DFT results

- hydrogen-assisted abstraction MoCl₄* + H* → MoCl₃* + HCl* on Mo(110) precovered with 5.3 H per nm², 1.12 nm² cell: optB88-vdW//rev-vdW-DF2 (remark: the same calculation in rev-vdW-DF2 missed its lab check on clean surfaces' barriers; it may split as it lands; no saddle, and the path may rise further) energy barrier of the proposed pathway from the isolated adsorbed reactants 2.62 eV